[r2SCAN] monoclinic Cu2ZnGeTeS3 in Cm, no. 8: magnetization M = 0.0 μB/atom
[r2SCAN] tetragonal Ni4BeSi(1 1 2) surface in P4/mmm, no. 123, without spin polarization: γ_surf = 2.4 J/m²